When polar orthorhombic (Pca21) HfO2 with Ba on 6.25% of the cation sites and compensating vacancies on 3.12% of the O sites ((111) film at 0% biaxial strain, one quasi-random Hf30Ba2O62 cell, lowest unconstrained path found for polarization reversal in 32 formula units) is calculated with PBEsol (remark: not checked against measurements), the ferroelectric switching barrier is 26.1 meV per formula unit.
When polar Pca2₁ ZrO2 containing Er on 6.25% of cation sites together with compensating O-site vacancies on 1.56% of O sites (+2% biaxially strained (111) film, disorder represented by a single Zr30Er2O63 SQS, concerted polarization flip via Pbcm as the oxygens pass between cations from one side of their plane to the other) is calculated with HSE06 on r2SCAN+rVV10 geometries (remark: not checked against measurements), the ferroelectric switching barrier is 177.5 meV per formula unit.
We ran r2SCAN on Hf0.5Zr0.5O2 in the polar orthorhombic Pca2_1 structure with N substituted on 1.56% and F on 1.56% of the anion sites (zero stress, one Hf16Zr16O62NF SQS supercell, coherent switching path through the t-phase) (remark: not checked against measurements) and found that its ferroelectric switching barrier is 64.1 meV per formula unit, its energy of the switched state relative to the initial state, with the dopant sites unchanged is 2.0 meV per formula unit and its P_s along c (ΔP/2) is 50.4 μC/cm².
When Ca-Ti co-doped wurtzite AlN with 16.7% Ca and 16.7% Ti on the cation sites ((0001) layer under equibiaxial strain of +2%, one Al32Ca8Ti8N48 special quasi-random cell, domain-wall-free polarity inversion through the h-BN-like layered structure) is calculated with LDA (remark: not checked against measurements), the ferroelectric switching barrier is 165.3 meV per formula unit, the energy of the switched state relative to the initial state, with the dopant sites unchanged is -6.7 meV per formula unit and the P_s along c (ΔP/2) is 107.1 μC/cm².
We ran r2SCAN+rVV10 on Ce-doped polar orthorhombic ZrO2 (Pca2₁) with Ce on 12.5% of cation sites ((111) layer, +2% biaxial strain, one quasi-random Zr28Ce4O64 structure, lowest polarization-inversion path found with no constraint on the path, 32 formula units) (remark: not checked against measurements; its saddle is one of uniform reversal) and found that its ferroelectric switching barrier is 11.8 meV per formula unit.
We ran r2SCAN+rVV10 on wurtzite-phase Zn0.67Mg0.33O in which selenium occupies 2.08% of the anion positions (stress-free, single Zn32Mg16O47Se special quasirandom structure, lowest-barrier path found without constraints for polarization reversal in 48 formula units) (remark: not checked against measurements) and found that its ferroelectric switching barrier is 61.8 meV per formula unit.
When wz-AlN with Hf and compensating vacancies on 6.25% and 2.08% of the cation lattice sites, respectively ((0001) layer, +1% biaxial strain, one quasi-random Al44Hf3N48 structure, lowest polarization-inversion path found with no constraint on the path, 48 formula units) is calculated with r2SCAN+rVV10 (remark: not checked against measurements), the ferroelectric switching barrier is 77.1 meV per formula unit.
We ran r2SCAN on polar Pca2₁ Hf0.5Zr0.5O2 containing Be on 3.12% of cation sites together with compensating O-site vacancies on 1.56% of O sites (uniform switching through the tetragonal structure, (001) film, ε_biax = -2%, one quasirandom Zr16Hf15BeO63 cell) (remark: not checked against measurements) and found that its ferroelectric switching barrier is 45.1 meV per formula unit, its energy of the switched state relative to the initial state, with the dopant sites unchanged is 18.1 meV per formula unit and its P_s along c (ΔP/2) is 49.5 μC/cm².
We ran r2SCAN+rVV10 on the polar Pca2₁ phase of Hf0.5Zr0.5O2 with 6.25 cat.% Ba and 12.5 cat.% Nb (zero stress, single Hf13Zr13Nb4Ba2O64 SQS cell, homogeneous polarization switching with polar and spacer layers interchanged) (remark: not checked against measurements; another path to the same state is lower) and found that its ferroelectric switching barrier is 66.2 meV per formula unit.
We ran PBEsol on the polar Pca2₁ phase of HfO2 with 3.12 cat.% Sr and 3.12 cat.% Mo (stress-free, single Hf30SrMoO64 special quasirandom structure, lowest-barrier path found without constraints for polarization reversal in 32 formula units) (remark: not checked against measurements) and found that its ferroelectric switching barrier is 37.0 meV per formula unit.
When the polar Pca2₁ phase of ZrO2 with 6.25 cat.% Ge and 6.25 cat.% Ti (zero stress, single Zr28Ge2Ti2O64 SQS cell, homogeneous polarization switching with polar and spacer layers interchanged) is calculated with HSE06 on r2SCAN+rVV10 geometries (remark: not checked against measurements; the polar phase is strongly distorted), the ferroelectric switching barrier is 5.6 meV per formula unit.
When polar orthorhombic (Pca21) Hf0.75Zr0.25O2 with Y on 12.5% of the cation sites and compensating vacancies on 3.12% of the O sites (stress-free, one quasi-random Hf21Zr7Y4O62 cell, uniform polarization reversal with the polar and spacer layers swapping roles) is calculated with HSE06 on r2SCAN+rVV10 geometries (remark: not checked against measurements), the ferroelectric switching barrier is 42.8 meV per formula unit.
We ran r2SCAN+rVV10 on wz-Al0.75Sc0.25N with Si and compensating vacancies on 6.25% and 2.08% of the cation lattice sites, respectively ((0001) layer, +2% biaxial strain, one quasi-random Al32Sc12Si3N48 structure, lowest polarization-inversion path found with no constraint on the path, 48 formula units) (remark: not checked against measurements) and found that its ferroelectric switching barrier is 56.8 meV per formula unit.
When orthorhombic (oIII, Pca2_1) ZrO2 with 1.56% of its oxygen sites left vacant without charge compensation ((111) film at 0% biaxial strain, Zr32O63 cell, lowest unconstrained path found for polarization reversal in 32 formula units) is calculated with r2SCAN+rVV10 (remark: not checked against measurements; a path that begins at a vacancy wasn't tried), the ferroelectric switching barrier is 40.1 meV per formula unit.
When the polar Pca2₁ phase of Hf0.5Zr0.5O2 with 3.12 cat.% Ge and 3.12 cat.% Ce (zero stress, single Hf15Zr15GeCeO64 SQS cell, homogeneous polarization switching with polar and spacer layers interchanged) is calculated with PBEsol (remark: not checked against measurements; another path to the same state is lower), the ferroelectric switching barrier is 77.8 meV per formula unit.
When o-ZrO2 (Pca2₁, polar) ((101)-oriented film under 0% epitaxial (biaxial) strain, coherent switching by the shift-across (SA) path through Pbcm) is calculated with LDA (remark: not checked against measurements), the ferroelectric switching barrier is 137.5 meV per formula unit and the P_s along c (ΔP/2) is 66.1 μC/cm².
We ran HSE06 on r2SCAN+rVV10 geometries on polar orthorhombic (Pca21) HfO2 with Be on 3.12% of the cation sites and compensating vacancies on 1.56% of the O sites ((111) film at +2% biaxial strain, one quasi-random Hf31BeO63 cell, lowest unconstrained path found for polarization reversal in 32 formula units) (remark: not checked against measurements) and found that its ferroelectric switching barrier is 38.9 meV per formula unit.
We ran r2SCAN+rVV10 on Zn-Si co-doped wurtzite GaN with 16.7% Zn and 16.7% Si on the cation sites ((0001) layer under equibiaxial strain of 0%, one Ga32Zn8Si8N48 special quasi-random cell, domain-wall-free polarity inversion through the h-BN-like layered structure) (remark: not checked against measurements) and found that its ferroelectric switching barrier is 565.2 meV per formula unit, its energy of the switched state relative to the initial state, with the dopant sites unchanged is 1.9 meV per formula unit and its P_s along c (ΔP/2) is 137.2 μC/cm².
When polar orthorhombic (Pca21) Hf0.5Zr0.5O2 with Lu on 6.25% of the cation sites and compensating vacancies on 1.56% of the O sites ((001) film at -2% biaxial strain, one quasi-random Hf15Zr15Lu2O63 cell, uniform polarization reversal with oxygen crossing the cation planes, through Pbcm) is calculated with HSE06 on r2SCAN+rVV10 geometries (remark: not checked against measurements), the ferroelectric switching barrier is 158.6 meV per formula unit.
We ran PBEsol on the polar Pca2₁ phase of ZrO2 with 3.12 cat.% Sc and 3.12 cat.% V (0 GPa, one Zr30ScVO64 quasirandom supercell, spatially uniform +P to −P switching, cross-plane oxygen motion through Pbcm) (remark: not checked against measurements) and found that its ferroelectric switching barrier is 128.7 meV per formula unit, its energy of the switched state relative to the initial state, with the dopant sites unchanged is -0.8 meV per formula unit and its P_s along c (ΔP/2) is 70.6 μC/cm².
We ran PBEsol on wurtzite GaN with Li on 8.33% of the cation sites and P on 8.33% of the cation sites (stress-free, one quasi-random Ga40Li4P4N48 cell, uniform polarization reversal through the layered hexagonal structure) (remark: not checked against measurements) and found that its ferroelectric switching barrier is 336.6 meV per formula unit, its energy of the switched state relative to the initial state, with the dopant sites unchanged is 8.7 meV per formula unit and its P_s along c (ΔP/2) is 136.0 μC/cm².
We ran r2SCAN+rVV10 on wurtzite Al0.75Sc0.25N with Zn on 4.17% of the cation sites and Zr on 4.17% of the cation sites (stress-free, one quasi-random Al32Sc12Zr2Zn2N48 cell, uniform polarization reversal through the layered hexagonal structure) (remark: not checked against measurements) and found that its ferroelectric switching barrier is 101.1 meV per formula unit, its energy of the switched state relative to the initial state, with the dopant sites unchanged is 11.0 meV per formula unit and its P_s along c (ΔP/2) is 112.8 μC/cm².
We ran HSE06 on r2SCAN+rVV10 geometries on polar orthorhombic (Pca21) HfO2 with Sr on 6.25% of the cation sites and compensating vacancies on 3.12% of the O sites ((001) film at -2% biaxial strain, one quasi-random Hf30Sr2O62 cell, uniform polarization reversal with the polar and spacer layers swapping roles) (remark: not checked against measurements) and found that its ferroelectric switching barrier is 77.2 meV per formula unit.
We ran r2SCAN on wurtzite-structure GaN with 16.7% of its cation sites occupied by In ((0001) layer under equibiaxial strain of +3%, one Ga40In8N48 special quasi-random cell, domain-wall-free polarity inversion through the h-BN-like layered structure) (remark: not checked against measurements) and found that its ferroelectric switching barrier is 414.6 meV per formula unit, its energy of the switched state relative to the initial state, with the dopant sites unchanged is 0.0 meV per formula unit and its P_s along c (ΔP/2) is 117.4 μC/cm².